{"formula": "MoCu2", "sg": "P6/mmm", "xc": "DFT (PBEsol)", "lowest zone-centre optic mode frequency (negative when imaginary) [1/cm]": 82.02, "basal-plane ρe-ph at 300 K [uOhm cm]": 25.80, "c-axis resistivity due to electron-phonon scattering at 300 K [uOhm cm]": 19.90, "electron-phonon coupling parameter": 0.559, "electron mean free path λ (300 K) [nm]": 4.273}
{"formula": "Sn2Zn2Se3Te", "sg": "C2, No. 5", "xc": "MACE-MPA-0 (machine-learned potential)", "remark": "doubtful: it relaxed to a cell whose proportions differ from the given one's by over 8%", "lowest zone-centre optic mode frequency (negative when imaginary) [1/cm]": 40.10}
{"formula": "HfMnRuRh", "sg": "F-43m, No. 216", "xc": "HSE06 hybrid DFT", "remark": "without LO-TO splitting", "top zone-centre optical mode [1/cm]": 220}
{"formula": "W2InSi3", "sg": "P4mm, No. 99", "xc": "PET-OMat-S (machine-learned potential)", "lowest zone-centre optic mode frequency (negative when imaginary) [1/cm]": 102.4}